Computed values

BaAu3Si (Pm-3m) / r²SCAN / ρ_calc 10.31 g/cm³ / average nearest-neighbour interatomic distance 2.684 angstrom / lattice constant a 4.957 angstrom / closest interatomic contact involving gold 2.478 angstrom
barium calcium sulfide (Ba2CaS3) (Immm) / r²SCAN / ρ_calc 3.815 g/cm³ / average nearest-neighbour interatomic distance 3.017 angstrom / lattice constant a 4.343 angstrom / unit-cell parameter b 6.251 angstrom / unit-cell edge length c 13.18 angstrom / Ca-site bond length averaged over the 6 nearest neighbours 2.998 angstrom